Within r²SCAN+rVV10, the reaction O-H* + O-SiMe(OMe)2* → (O)2SiMe(OMe)* + MeOH (later ligand exchange; following O-H* + SiMe(OMe)3 → O-SiMe(OMe)2* + MeOH; the grafted Si is bonded to one O of the surface) on amorphous SiO2 with 4.1 OH per nm² (1.45 nm² cell) (remark: this method missed its lab check on barriers; one patch of a glass that a learned potential made) is found to have an activation energy Ea of 1.19 eV and a reverse barrier from the adsorbed products of 0.86 eV.